First-principles data

BiIn2Pd5 (I4/mmm) | DFT-r2SCAN | C11 192 GPa | C12 68.4 GPa | C13 125 GPa | C33 152 GPa | C44 42.3 GPa | C66 0.3 GPa